{"compound": "HfZrSi2SeS", "space_group": "#44", "method": "PET-OMAD-S (machine-learned potential)", "volume [Å3/atom]": 17.1}